Na$_{6}$TlBi intermetallic in No. 166, neutral Bi-site vacancy (V$_{\mathrm{Bi}}$), simulation box of 32 atoms
functional: DFT (PBE)
density of states within about 0.4 eV of the Fermi energy: 0.400 states/eV per atom

tungsten molybdenum nitride W$_{2}$MoN$_{3}$ in No. 187, neutral W-site vacancy (V$_{\mathrm{W}}$), +2% biaxial strain in the (0001) plane, 24-atom supercell
functional: DFT (PBEsol)
density of states within about 0.4 eV of the Fermi energy: 0.461 states/eV per atom